Computed values

the Boltzmann equation for a metal (on r2SCAN's electron-phonon coupling, with PBEsol's spin-orbit correction) gives ordered PtTe0.25Se0.75 in R3m (spin-orbit: if heavy) a phonon-limited electrical resistivity at 300 K (r2SCAN, including any spin-orbit correction) of 22.65 μΩ·cm, a minimum eigenvalue of the electron-phonon resistivity tensor ρ_e-ph at 300 K of 17.33 μΩ·cm, a resistivity anisotropy ρ_max/ρ_min of 3.39, a r2SCAN electron mean free path at 300 K, including any spin-orbit correction of 6.0 nm, an electron transport relaxation time τ_tr at 300 K (Drude model, r2SCAN, incl. any SOC correction) of 9.3 fs and an electrical resistivity of a square nanowire 8 nm wide at 300 K (r2SCAN, with any SOC correction) of 28.3 μΩ·cm.